DFT results

Task: estimate the r2SCAN meta-GGA result for TiN on F-terminated diamond(110).
Answer: interfacial energy per unit area (γ_int) -3.24 J/m2

Task: estimate the r2SCAN meta-GGA result for the Gd–AlGaN2(0001) interface.
Answer: interfacial energy per unit area (γ_int) -1.87 J/m2

Task: estimate the r2SCAN meta-GGA result for the TiSi–Si(100) interface, with segregated F.
Answer: interfacial energy per unit area (γ_int) 0.80 J/m2

Q: What does r2SCAN meta-GGA give for Ni2Ga3 on Ge(001)?
A: The interfacial energy per unit area (γ_int) is 0.95 J/m2.

Q: What does r2SCAN meta-GGA give for TaSi2 on AlN(000-1)?
A: The interfacial energy per unit area (γ_int) is 2.82 J/m2.